Formula	Symmetry	System	Method	Remark	Result
Ir₃Si (iridium silicide)	I4/mcm, #140	bismuth-for-silicon substitution, 1 in 8	LDA	-	density of states within about 0.4 eV of the Fermi energy 0.590 states/eV per atom
Mg4Se3S	R3m	-	LDA	-	volume per atom 30.7 Å^3/atom
intermetallic NiAg₂Cu₃Ir	Cm, #8	-	HSE06	-	density of states within about 0.4 eV of the Fermi energy 0.488 states/eV per atom; ΔE_mix vs. Cm NiAg₂Cu₄ and Cm NiAg₂Ir₄ 68.94 meV atom⁻¹
Ti₂PtNiGe₂ (titanium platinum nickel germanide)	Pm, #6	neutral missing titanium atom (site 8 of 8), 48-atom cell	HSE06	-	calculated widest DOS gap near the Fermi level EF 0.401 eV; calculated E_LUMO − E_HOMO 0.000 eV
Sn₃Si₇ (tin silicide)	Imm2, #44	neutral missing silicon atom (site 1 of 7), 30-atom cell, Sn-rich	rev-vdW-DF2	doubtful: it includes the strain energy of another functional's geometry	E_f 2.99 eV
SrMgH₄ (strontium magnesium hydride)	Cmc2₁, #36	-	r²SCAN	-	volume per atom 12.4 Å^3/atom
Ca₂Pt₃NiGe₄ (calcium platinum nickel germanide)	C222, #21	-	BEEF-vdW	-	density of states within about 0.4 eV of the Fermi energy 0.519 states/eV per atom
AgAl	Fd-3m	(001) surface, 8.0 Å film	r²SCAN	-	WF 4.35 eV
intermetallic Pd₃In	Pmmn, #59	zinc-for-indium substitution, 1 in 8	PBEsol	-	density of states within about 0.4 eV of the Fermi energy 0.598 states/eV per atom
ilmenite lithium niobate	-	tin-for-niobium substitution, 1 in 8	r²SCAN	-	net μ_spin per cell 1 μB; largest local spin magnetic moment μ_spin 0.223 μB
CoFCl	P2₁/m, #11	-	r²SCAN	doubtful	average electron effective mass 9.22 mₑ
intermetallic Rh₆CoPt₂	C2/m, #12	-	MACE-MPA-0 (machine-learned potential)	-	arithmetic mean of the Voigt and Reuss shear moduli 128.5 GPa; aggregate Young's modulus Y (VRH) 332.0 GPa; ν_VRH 0.292; longitudinal sound speed in the polycrystalline material 5.622 km/s; transverse wave speed cT in a polycrystalline solid 3.047 km/s; Debye characteristic temperature from elastic data 417.8 K
InGa7P8	Amm2	neutral P vacancy (site 2 of 4), 32-atom cell	HSE06	-	calculated widest DOS gap near the Fermi level EF 0.523 eV; calculated E_LUMO − E_HOMO 0.000 eV
NbAu2	P6/mmm	(11-20) surface, 9.2 Å film	rev-vdW-DF2	-	WF 5.36 eV
2H-tantalum diselenide	-	gold-for-tantalum substitution, 1 in 8	HSE06+D3(BJ)	-	substitutional energy 3.19 eV
palladium silicide (Pd₂Si)	P31m, #157	scandium-for-palladium substitution (4-fold site), 1 in 18	r²SCAN	-	density of states within about 0.4 eV of the Fermi energy 0.236 states/eV per atom
Pd₆Sn₂Te (palladium tin telluride)	P6̄2m, #189	neutral missing tin atom, 27-atom cell, from the pure elements	PET-OMat-S (machine-learned potential)	-	E_f 2.11 eV
BaZnTiSe₄ (barium zinc titanium selenide)	P4/nbm, #125	(100) slab, 12.2 Å film	vdW-DF-cx	-	CBM depth below vacuum 4.16 eV
intermetallic Au₅Ag₆Cu	Immm, #71	neutral missing gold atom (site 3 of 3), 36-atom cell, from the pure elements	PET-OMAD-S (machine-learned potential)	-	E_f 1.18 eV
LaYGe₃ (lanthanum yttrium germanide)	C2/c, #15	strontium-for-yttrium substitution, 1 in 6	PBEsol	-	density of states within about 0.4 eV of the Fermi energy 0.520 states/eV per atom
intermetallic Ba₄PtAg₂	P1̄, #2	-	r²SCAN	-	cell parameter a 4.789 angstrom; length of lattice vector b 7.052 angstrom; c 8.815 angstrom
LiSn₃BiTe₅ (lithium tin bismuth telluride)	-	slab cut parallel to the (112̄0) plane, about 9 Å thick (on the ordered crystal's own axes), with Pb for the outermost Sn	HSE06	-	calculated bandgap energy 0.86 eV
Pt3Pd2Cu	P-3m1	(10-10) surface, 9.4 Å film	r²SCAN	-	WF 5.19 eV
Ba3Sc2Bi4	C2/m	-	r²SCAN	-	volume per atom 39.8 Å^3/atom
Fe8Al	I4/mmm	neutral H interstitial, 27-atom cell, Al-rich	PBEsol	-	E_f 0.03 eV
iron monoboride (FeB)	Cmcm, #63	silver-for-iron substitution, 1 in 12	PBEsol	-	cell parameter a 2.870 angstrom; length of lattice vector b 7.431 angstrom; c 2.993 angstrom; avg. dopant–NN distance (7 neighbors) 2.258 angstrom; atomic volume change ΔΩ/Ω0 3.290 %
(110) intermetallic Ti₂MoCu surface	P4/mmm, #123	4.5 Å film	EAM (force field)	-	surface energy per unit area 1.67 J/m^2
Ca2SnTe3	Immm	(010) surface, 9.5 Å film	HISS	-	calculated bandgap energy 1.76 eV
Pd₂MnTe₄ (palladium manganese telluride)	I4₁/amd, #141	antimony-for-tellurium substitution, 1 in 16	BEEF-vdW	doubtful: it includes the strain energy of another functional's geometry	substitutional energy 0.22 eV
HfZrTa₂Si₂ (hafnium zirconium tantalum silicide)	-	slab cut parallel to the (100) plane, about 8 Å thick, with V for the outermost Ta	r²SCAN	-	density of states within about 0.2 eV of the Fermi energy 1.002 states/eV per atom
Ti₂InN (titanium indium nitride)	R3̄m, #166	-	PBEsol	-	density of states within about 0.2 eV of the Fermi energy 0.671 states/eV per atom; average Fermi velocity 2.440 10⁵ m/s
Pd2Cu3Ga8	Cmmm	Si substituting for Ga (next to 4 Cu, 4 Ga and 2 Pd), 1 in 16	HSE06	-	density of states within about 0.4 eV of the Fermi energy 0.258 states/eV per atom